| compound | space group | case | functional | remark | largest atomic magnetic moment [μB] |
|---|---|---|---|---|---|
| molybdenum phosphide | P$\bar{6}$m2 | freestanding 1.13 nm (11$\bar{2}$0) film, slab of 7 atomic layers, ordered O adlayer (5.6 atoms/nm²) on the top surface | PBEsol on rescaled r2SCAN geometries | functionals differ widely on its moments | 0.00 |